DFT results

orthorhombic LaTiO<sub>3</sub> [Pnma, #62] by r2SCAN+U => vibrational free energy (50 K) 57 meV/atom, vibrational free energy (100 K) 56 meV/atom, vibrational free energy (200 K) 45 meV/atom, vibrational free energy (298 K) 27 meV/atom, vibrational free energy (600 K) -67 meV/atom, vibrational free energy (1000 K) -248 meV/atom
LiBa<sub>4</sub>CuO<sub>4</sub>(CO<sub>3</sub>)<sub>2</sub> [I-42m, #121] by r2SCAN => vibrational free energy (50 K) 74 meV/atom, vibrational free energy (100 K) 71 meV/atom, vibrational free energy (200 K) 58 meV/atom, vibrational free energy (298 K) 38 meV/atom, vibrational free energy (600 K) -61 meV/atom, vibrational free energy (1000 K) -246 meV/atom
MnAlIrO6 [P-31c] by r2SCAN+U => vibrational free energy (50 K) 77 meV/atom, vibrational free energy (100 K) 76 meV/atom, vibrational free energy (200 K) 71 meV/atom, vibrational free energy (298 K) 59 meV/atom, vibrational free energy (600 K) -11 meV/atom, vibrational free energy (1000 K) -158 meV/atom
MnPdO4 [C2/m] by r2SCAN+U+rVV10 => vibrational free energy (50 K) 80 meV/atom, vibrational free energy (100 K) 79 meV/atom, vibrational free energy (200 K) 73 meV/atom, vibrational free energy (298 K) 62 meV/atom, vibrational free energy (600 K) -7 meV/atom, vibrational free energy (1000 K) -151 meV/atom
RbB<sub>3</sub>N<sub>2</sub>H<sub>12</sub> [P2<sub>1</sub>/c, #14] by r2SCAN => vibrational free energy (50 K) 221 meV/atom, vibrational free energy (100 K) 220 meV/atom, vibrational free energy (200 K) 214 meV/atom, vibrational free energy (298 K) 205 meV/atom, vibrational free energy (600 K) 159 meV/atom, vibrational free energy (1000 K) 62 meV/atom
sulvanite Cu<sub>3</sub>VS<sub>4</sub> [P-43m, #215] by r2SCAN => vibrational free energy (50 K) 43 meV/atom, vibrational free energy (100 K) 41 meV/atom, vibrational free energy (200 K) 26 meV/atom, vibrational free energy (298 K) 2 meV/atom, vibrational free energy (600 K) -112 meV/atom, vibrational free energy (1000 K) -322 meV/atom
beta-K<sub>2</sub>SO<sub>4</sub> by r2SCAN => vibrational free energy (50 K) 75 meV/atom, vibrational free energy (100 K) 72 meV/atom, vibrational free energy (200 K) 58 meV/atom, vibrational free energy (298 K) 36 meV/atom, vibrational free energy (600 K) -66 meV/atom, vibrational free energy (1000 K) -253 meV/atom
C24H20BCs [I-42m] by r2SCAN+rVV10 => vibrational free energy (50 K) 217 meV/atom, vibrational free energy (100 K) 216 meV/atom, vibrational free energy (200 K) 211 meV/atom, vibrational free energy (298 K) 203 meV/atom, vibrational free energy (600 K) 161 meV/atom, vibrational free energy (1000 K) 70 meV/atom
Na<sub>5</sub>Hf<sub>2</sub>F<sub>13</sub> [C2/m, #12] by r2SCAN => vibrational free energy (50 K) 47 meV/atom, vibrational free energy (100 K) 45 meV/atom, vibrational free energy (200 K) 32 meV/atom, vibrational free energy (298 K) 9 meV/atom, vibrational free energy (600 K) -99 meV/atom, vibrational free energy (1000 K) -300 meV/atom
CuGaF<sub>6</sub> [R-3, #148] by r2SCAN => vibrational free energy (50 K) 58 meV/atom, vibrational free energy (100 K) 57 meV/atom, vibrational free energy (200 K) 48 meV/atom, vibrational free energy (298 K) 30 meV/atom, vibrational free energy (600 K) -60 meV/atom, vibrational free energy (1000 K) -238 meV/atom
perovskite KCuF3 [I4/mcm] by r2SCAN => vibrational free energy (50 K) 41 meV/atom, vibrational free energy (100 K) 38 meV/atom, vibrational free energy (200 K) 23 meV/atom, vibrational free energy (298 K) -3 meV/atom, vibrational free energy (600 K) -121 meV/atom, vibrational free energy (1000 K) -337 meV/atom
KVP2S7 [C2] by r2SCAN => vibrational free energy (50 K) 46 meV/atom, vibrational free energy (100 K) 42 meV/atom, vibrational free energy (200 K) 25 meV/atom, vibrational free energy (298 K) -1 meV/atom, vibrational free energy (600 K) -121 meV/atom, vibrational free energy (1000 K) -337 meV/atom